Computed values

2H-WSe₂, complex of substitutional Nb on the W site and H at an interstitial site (Nb(W)–Hᵢ), 2H stacking, cell parameters taken from experiment, defect charge 0 by r2SCAN meta-GGA -> Bader charge of Se (mean over 4 atoms 2.4 Å from the defect's centre) -0.57 e, Bader charge of W (mean over 2 atoms 2.5 Å from the defect's centre) 1.17 e, Bader charge of Se (mean over 2 atoms 3.3 Å from the defect's centre) -0.51 e, Bader charge of Se (mean over 2 atoms 3.4 Å from the defect's centre) -0.60 e, Bader charge of W (mean over 2 atoms 3.4 Å from the defect's centre) 1.07 e, Bader charge of W (mean over 2 atoms 4.2 Å from the defect's centre) 1.06 e
2H-MoS₂ [P6₃/mmc], complex of substitutional Cl on the S site and substitutional Se on the S site (Cl(S)–Se(S)), 2H polytype, at the measured lattice, charge +1, atom: Se with 3 Mo at 2.52 Å and 6 S at 3.18 Å, part of the defect by r2SCAN meta-GGA -> Bader charge of Se (ground state) -0.40 e